When Si₃H₈* → SiH₃SiH₂SiH₂* + H* on the Ni-terminated (100) surface of δ-Ni₂Si (b < a < c setting) with 2.9 PF₃/nm² preadsorbed (cell cross-section 1.05 nm^2) is calculated with harmonic transition-state theory on optB88-vdW//rev-vdW-DF2 (remark: the same calculation in rev-vdW-DF2 missed its lab check on clean surfaces' barriers; the layer rearranges into a higher form than its reference, and a lower one may exist), the log10 of the reactive uptake coefficient at 300 °C, excluding site blocking by the layer is 0.0.
When the reaction Co(tmeda)(C2H5)Cl* → Co(tmeda)(C2H4)Cl* + H* on Co(0001) (tmeda: tetramethylethylenediamine) is calculated with rev-vdW-DF2 (remark: the barrier may be far too high, as the path may not begin at the reactant's lowest pose; further bonds break past the saddle), the C-H bond length in the transition state (breaking bond) is 1.59 angstrom, the TS imaginary mode frequency with a frozen slab (absolute value) is 928 cm⁻¹, the net Bader charge of the adsorbate at the transition state is -0.17 e and the ZPE difference between transition state and initial state is -0.09 eV.
We ran rev-vdW-DF2//r2SCAN+rVV10 on the ligand transfer Cl* + Htfac → tfac* + HCl (tfac = trifluoroacetylacetonate), which hands tfac to a top Hf atom (originally bonded to 4 O and 3 Cl) on HfO₂(1̄11) (monoclinic, chlorinated surface, 9.2 Cl/nm²) (1.31 nm^2 surface supercell) (remark: not checked against measurements; a far lower form of the product probably exists; includes the strain of a crowded layer) and found that its ΔE (separated reactants → separated products) is 0.41 eV, its energy change from the separated reactants to the products as adsorbed, desorption not included is 0.23 eV and its E_des(product) is 0.18 eV.
When Mo on Al's site near the interface of amorphous Al2O3 on monolayer MoS2 (2.9 Å into the amorphous Al2O3 from interface 1, at a site bonded to 4 O) is calculated with HSE06+D3(BJ) (remark: one site in one model; this method missed its lab check), the Fermi contact coupling of 95Mo at the atom carrying the most spin, charge state +1 is 89.2 MHz.
When InMe3 adsorbed on bare β-Si3N4(10-10) (coverage 0.76 per nm², reacted: split into InCH3 (on N) and 2 × CH3 (on Si), 2 In-C bonds opened) is calculated with r2SCAN+rVV10, the Bader charge of the adsorbate, summed over its original atoms is -0.22 e and the vacuum energy level shift on adsorption is -1.37 eV.
We ran r2SCAN+rVV10 on polar orthorhombic (Pca21) ZrO2 with Ta on 6.25% of the cation sites and N on 3.12% of the anion sites (stress-free, one quasi-random Zr30Ta2O62N2 cell, lowest unconstrained path found for polarization reversal in 32 formula units) and found that its transition-state volume per cation is 33.88 Å³ and its calculated band-gap energy (at the transition state) is 4.06 eV.
We ran B3LYP-D4/C-PCM on the first-formed intermediate of Si-Si bond scission in SiH(SiH₃)(OH)-SiH₃ (cluster model of silicon) by NH₂O⁻ in aqueous solution (3 further explicit waters, etchant at 1 mol/L, associative path; at this point: adduct) and found that its length of the Si–Si bond to the leaving group is 2.362 angstrom.
We ran TASK on an N vacancy near the interface of Si3N4 on the polar faces of Al0.25Ga0.75N (5.0 Å into the amorphous Si3N4 from interface 1, the metal face, (0001), of Al0.25Ga0.75N against Si3N4, at a site bonded to 3 Si) (remark: one site in one model; includes a wider rearrangement of the stack; the same calculation in HSE06 missed its lab check) and found that its defect effective U parameter centered on charge state 0 is 0.92 eV.
When a substitutional Ni impurity at the Ce site (Ni_{Ce}) in ceria (CeO₂) in Fm3̄m, #225 is calculated with DFT (r2SCAN) (remark: this charge state isn't settled), the Ni site-projected magnetic moment inside the PAW augmentation sphere, defect charge +5 is 1.03 μ_B, the Ni site-projected magnetic moment inside the PAW augmentation sphere, defect charge +3 is 0.80 μ_B, the Ni site-projected magnetic moment inside the PAW augmentation sphere, defect charge +1 is 0.79 μ_B and the Ni site-projected magnetic moment inside the PAW augmentation sphere, defect charge -1 is 0.81 μ_B.
We ran harmonic transition-state theory on r2SCAN+rVV10//rev-vdW-DF2 on the reaction Si2H6* → SiH3SiH2* + H* on Si-terminated C54-TiSi2(111) precovered with 15.4 F per nm² (1.36 nm² cell) (remark: the same calculation in rev-vdW-DF2 missed its lab check on clean surfaces' barriers; the surface itself rearranges; the layer rearranges into a lower form than its reference; it may split as it lands; the layer has a lower arrangement that the search missed; counts from the reactant's rearranged layer; the top may be too high, as its layer is in a higher form than the reactant's; may include a further rebuilding of the surface) and found that its log10 of the forward rate constant in s⁻¹ at 200 °C is -4.3, its log10 of the forward rate constant in s⁻¹ at 300 °C is -1.6 and its log10 of the forward rate constant in s⁻¹ at 400 °C is 0.3.
When an O atom (bonded to 1 Ga and 2 Zn; 2.54 Å from the defect) at interstitial H (charge -1; as H on metal; nearest metals Zn at 1.6 Å, Zn at 2.2 Å, Zn at 2.4 Å, Zn at 2.8 Å and Ga at 2.8 Å) in amorphous gallium-zinc oxide (1:1 Ga:Zn) is calculated with LAK on r2SCAN geometries (remark: such values missed their lab check; a learned potential made the glass; usually not the lowest form at this charge; includes a lasting rearrangement of the glass), the nuclear quadrupole coupling constant C_Q of ¹⁷O is 3.18 MHz.
We ran r2SCAN+rVV10 on rev-vdW-DF2 geometries on an ordered monolayer of the sulfonic acid C12H26O3S (R-SO3H → RSO3* + ½ H2, R = dodecyl) on bare (111)-oriented gold surface (remark: this kind of calculation missed its lab check; without the herringbone reconstruction) and found that its packing density with the lowest energy per molecule among 3.43, 3.92 and 4.58 is 4.58 molecules/nm².
We ran DFT (r2SCAN) on an extra Sn atom in amorphous W39Si23N38 (relaxed from the largest voids, mean over sites) (remark: this method missed its lab check; a learned potential made the glass; an estimate, as the glass settled further at some sites; other atoms move most in some hops; the glass settled further at some sites; single hops understate the barrier to diffusion) and found that its solution energy at the easiest hop's saddle against bulk Sn is 3.64 eV.
When an In atom (bonded to 5 O; 3.93 Å from the defect) at an O vacancy (charge +2; the missing O was bonded to 1 In, 1 Ga and 2 Zn; nearest metals Zn at 1.9 Å, Zn at 2.2 Å, Ga at 2.4 Å, In at 2.6 Å and Zn at 3.1 Å) in amorphous phase of In-Ga-Zn-O with 5:1:6 cation stoichiometry is calculated with DFT (r2SCAN) (remark: not checked against measurements; a learned potential made the glass; without the cell's charged background, about 0.2 eV higher per unit of positive charge; with the core hole its sign may differ), the initial-state In 1s core-level shift (CLS) from the mean In binding energy in the defect-free film is -0.11 eV and the In 1s binding energy shift in the initial-state approximation, relative to the same atom without the defect is -0.27 eV.
We ran r2SCAN+rVV10 on Hf(NMe2)4 adsorbed on AlN(0001), with OH on three in four of the top Al atoms and H2O on the rest (undissociated, 1.00 molecules/nm²) (remark: the slab has an unscreened polarization field; the surface is metastable, as it has a lower form; at best metastable, as a reacted form is lower in r2SCAN+rVV10) and found that its deformation energy of the substrate is 0.65 eV, its E(adsorbate in adsorbed geometry) − E(relaxed free adsorbate) is 1.04 eV, its interaction energy of adsorbate and substrate frozen in their adsorbed geometries is -2.84 eV and its non-local van der Waals contribution to the adsorption energy is -0.90 eV.
We ran HSE06 ΔSCF on r2SCAN+rVV10 geometries on a C atom (in a molecule with no bond to the surface; bonded to O and 3 C; one of 4 alike) of intact adsorbed Hf(OtBu)4 on surface-hydroxylated (0001) α-Al₂O₃ (areal density of bridging OH = 15.3 nm⁻²) (adsorption density 0.73 nm⁻²) (remark: not checked against measurements) and found that its core-level C 1s binding-energy shift (relative to C bonded to O and 3 C in gaseous Hf(OtBu)4) is -0.65 eV.
When missing O atom with S added, near the boundary of amorphous SiO₂ on amorphous InGaZnO₄ (3.3 Å into the a-InGaZnO₄ from interface 1) is calculated with hybrid DFT (HSE06) (remark: one site in one model; includes a wider rearrangement of the stack; a lower structure may be missing; the passivant doesn't stay bonded at the defect; an unsure charge correction; not checked against measurements), the E_b(S) at E_F = E_V of a-InGaZnO₄ (vs. free S atom, E_b > 0 means bound) is 12.48 eV and the energy required to remove the S atom to a free atom, with the Fermi level at midgap of amorphous InGaZnO₄ is 7.24 eV.
When a free-standing (0001) film of 7 cation layers cut from wurtzite (P63mc) GaN (2×2 cell, with 3 × (OH⁻ added on the positive face and H⁺ added on the negative face), doped with 1 In for Ga per 35 Å² cell, dopants in the outermost cation layer at the polarization's positive face) is calculated with PBEsol on r2SCAN+rVV10 geometries (remark: not checked against measurements; sensitive to the arrangement of H), the change in the vacuum level difference across the slab relative to the undoped slab (positively polarised face minus negatively polarised face) is 0.10 eV.
We ran r2SCAN+rVV10 on the band of the umbrella of CH3 bonded to C (mixed with the scissor of CH2 bonded to C and two Ru; 2 modes per cell) at the reacting site after the step ZnEt2 → ZnEt* + Et* on O/Ru(0001) at θ = 1/4 ML, hcp hollow sites, (2×2) (supercell cross-section 1.0 nm²) (remark: such values missed their lab check in r2SCAN+rVV10; the product may have lower forms) and found that its intensity-weighted mean harmonic frequency is 1395 cm⁻¹.
When an O atom (neighbours Ga at 1.98 Å (which has 5 O), Ga at 2.05 Å (4 O), In at 2.08 Å (3 O); 2.33 Å from the defect) at an O vacancy with one H 2.5 Å away (charge 0; as H on metal; the missing O was bonded to 1 In, 1 Ga and 1 Zn; the metals nearest to the vacant site are In at 2.0 Å, Zn at 2.2 Å, In at 2.6 Å, Ga at 3.1 Å and Zn at 3.1 Å) in low-density amorphous InGaZnO₄ (5.24 g/cm³) is calculated with DFT (r2SCAN) (remark: a learned potential made the glass; this form is never the stable one in HSE06), the s-channel spin population in the atom's projector augmented-wave sphere is 0.002 electrons and the spin-up minus spin-down p occupancy of the atom's PAW sphere is 0.058 electrons.
We ran dielectric-dependent range-separated hybrid r2SCAN on the in-layer Nb interstitial defect in free-standing ML 2H-MoS₂ (remark: the same atoms are lower as another defect; such values missed their lab check) and found that its (0/-1) acceptor level above the valence band is 1.64 eV, its (0/-1) acceptor level below the conduction band is 1.11 eV and its (0/-1) transition level referenced to vacuum is -5.02 eV.
We ran PBEsol ΔSCF on r2SCAN geometries on a W atom (bonded to 1 O at 2.06 Å and 10 W at 2.69 to 3.25 Å; bonded to the added O; 4.4 Å into the electrode from the electrode's other outer plane) at interstitial O (3.3 Å into the electrode from the electrode's outer plane) in a stack of amorphous Al₂O₃ layer between (110)-oriented tungsten electrodes with an additional 6.2 oxygen atoms per square nanometre (remark: atoms' shifts narrowly missed their lab check; one small model of the interface; the stack has a lower, rebuilt form) and found that its Fermi-level-referenced W 4f7/2 binding energy (calibrated with one measured line) is 31.34 eV, its W 4f core-level shift (CLS) referenced to the mean binding energy within the electrode in the absence of the defect is 0.18 eV, its initial-state component of the W 4f binding-energy shift, referenced to the average peak position inside the electrode in the defect-free structure is 0.28 eV and its W 4f final-state shift vs. the mean peak position in the electrode interior in the absence of the defect is -0.10 eV.
When an ordered monolayer of the thiol C7H8S (R-SH → RS* + H*, R = benzyl, H* on a surface anion) on bare monoclinic WO₃(001) substrate is calculated with BEEF-vdW on rev-vdW-DF2 geometries (remark: not checked against measurements; a small difference, which magnifies errors; at one density or more, protons moved, so the layer isn't quite the equation's product), the ΔE per added molecule (1.84 → 3.69 molecules/nm², ΔE < 0 favorable) is -1.1 eV.
When bond scission in SiCl₂N(CH₃)₂* to give N(CH₃)₂* and SiCl₂* on NiSi(010) with a mixed Ni–Si termination (axis convention b < a < c) is calculated with r2SCAN+rVV10//rev-vdW-DF2 (remark: not checked against measurements), the ΔE_rxn (species adsorbed separately) is -0.46 eV.
When an ordered monolayer of the alkyne C12H5F17 (R-C≡CH → RCC* + ½ H2, R = 1H,1H,2H,2H-perfluorodecyl) on bare Ta(110) (3.72 molecules per nm², 2 per cell) is calculated with BEEF-vdW on rev-vdW-DF2 geometries (remark: this kind of calculation missed its lab check; such changes were mostly too negative), the coating-induced work function change is 0.93 eV.
When the reaction Al* + en(g) → Al(en)* (en = ethylenediamine) at the added Al atom (originally bonded to 5 F) on α-AlF₃(011̄2) + 1 AlF₃ (1.92 nm^2 surface supercell) is calculated with HSE06-D3(BJ)//r2SCAN+rVV10 (remark: not checked against measurements), the energy change on ligand uptake is -2.95 eV.
When a Zn atom (bonded to 4 O; 3.07 Å from the defect) at an O vacancy holding two H (charge 0; as two H on metals; the missing O was bonded to 1 Ga and 3 Zn; nearest metals Ga at 1.6 Å, Zn at 2.1 Å, Zn at 2.2 Å, Zn at 3.0 Å and Zn at 3.5 Å) in amorphous Ga-Zn oxide (Ga:Zn = 1:5) is calculated with DFT (r2SCAN) (remark: not checked against measurements; a learned potential made the glass; includes a lasting rearrangement of the glass; with the core hole its sign may differ), the initial-state Zn 1s core-level shift (CLS) from the mean Zn binding energy in the defect-free film is -0.07 eV and the Zn 1s binding energy shift in the initial-state approximation, relative to the same atom without the defect is -0.03 eV.
We ran PBEsol ΔSCF on r2SCAN geometries on a Ti atom (bonded to 5 N at 1.94 to 2.14 Å and 1 O at 2.17 Å; bonded to the added O; 2.2 Å into the electrode from the electrode's other outer plane) at O on N's site (4.3 Å into the electrode from the electrode's outer plane) in a stack of amorphous Al₂O₃ sandwiched between TiN(001) electrodes with 5.2 additional O atoms/nm² (remark: atoms' shifts narrowly missed their lab check; one small model of the interface; the stack has a lower, rebuilt form) and found that its Fermi-level-referenced Ti 2p3/2 binding energy (calibrated with one measured line) is 455.70 eV, its Ti 2p core-level shift (CLS) referenced to the mean binding energy within the electrode in the absence of the defect is 0.21 eV, its initial-state component of the Ti 2p binding-energy shift, referenced to the average peak position inside the electrode in the defect-free structure is 0.20 eV and its Ti 2p final-state shift vs. the mean peak position in the electrode interior in the absence of the defect is 0.01 eV.
We ran RPBE on diffusion of the pair of substitutional F and a vacancy on N sites along the (10-12) twin boundary in WC-type TaN (remark: not checked against measurements) and found that its point-defect segregation energy from bulk TaN (negative if exothermic) is -4.87 eV.
When substitutional Rh at the Ir site 2.3 Å below the Al/Ir-terminated IrAl(110) surface is calculated with BEEF-vdW on rescaled rev-vdW-DF2 geometries (remark: the same calculation in rev-vdW-DF2 missed its lab check on pure metals), the Rh-for-Ir substitution energy vs. solid rhodium and iridium is -0.30 eV and the E_segr from a like site at 4.4 Å depth to this site (negative if exothermic) is -0.06 eV.
When Ar hopping between interstitial positions in cubic TaC in Fm3̄m, #225 (stable configuration: substitutional Ar on the C sublattice plus the ejected C atom) is calculated with r2SCAN+rVV10 + harmonic transition-state theory on rescaled r2SCAN geometries and vibrations (remark: not checked against measurements; the small cell strains the interstitial, raising its energy; the small cell strains the saddle, raising its energy; a lower path may have been missed; most of the impurity would be trapped at vacancies, so a measured diffusivity would be lower), the log10 of the diffusion coefficient in m²/s at 100 °C is -54.9, the log10 of the diffusion coefficient in m²/s at 400 °C is -33.9, the log10 of the diffusion coefficient in m²/s at 800 °C is -24.2, the Arrhenius activation energy E_a of diffusion at 400 °C is 3.48 eV and the base-10 logarithm of the Arrhenius prefactor for diffusion in m²/s at 400 °C is -7.8.
We ran rev-vdW-DF2 on the F adatom on Cu(100) (F coverage 5.1 atoms/nm² (3 per cell), most weakly bound adatom at its most stable site, the rest staying adsorbed) and found that its largest atomic displacement in the host lattice caused by all the cell's fluorine atoms together is 0.12 angstrom and its host-lattice strain energy per cell due to all F atoms is 0.14 eV.